Calculations on Ca4H7F (space group P-43m) with hybrid DFT (HSE06) (remark: doubtful: it includes the strain energy of another functional's geometry) yield an enthalpy of mixing ΔH_mix from the Fm-3m end members CaF2 and CaH2 of 0.347 meV/atom. Calculations on Ca4H3F5 (space group P-43m) with hybrid DFT (HSE06) (remark: doubtful: it includes the strain energy of another functional's geometry) yield an enthalpy of mixing ΔH_mix from the Fm-3m end members CaF2 and CaH2 of 7.930 meV/atom. With hybrid DFT (HSE06), we obtain for Ca4H5F3 (space group P-43m) (remark: doubtful: it includes the strain energy of another functional's geometry) an enthalpy of mixing ΔH_mix from the Fm-3m end members CaF2 and CaH2 of 6.064 meV/atom.